Simulation summary

surface of dried amorphous SiO2, with exposed Si atoms under strain and 1.4 free OH per square nanometre, F atom (bonded to Si of the surface; F-surface Si 1.58 Å) of reacted NF3 (split into FNO (with O from the slab, with no bond to the surface) and 2 × F (on Si)), adsorption density 0.69 nm⁻²; r2SCAN ΔSCF on r2SCAN+rVV10 geometries (remark: its lab check passed, but had no case like this; one small patch, and a learned potential made the glass; the surface is metastable, as it has a lower form; other products may be lower); binding energy E_b of the fluorine 1s level with respect to the vacuum level of the surface without adsorbates (calibrated to one measured line): 692.56 eV
clean Si(111)-2×2 with adatoms, band of the Si-Si stretch of SiH3 bonded to Si (mixed with the motion of the slab's own bonds; one mode per cell) at the reacting site after the step SiH4(g) → SiH3* + H* (at an adatom and the nearest rest atom (bare Si and bare Si)), 1.5 nm² supercell; PBEsol (remark: the product may have lower forms); harmonic frequency ω: 447 cm⁻¹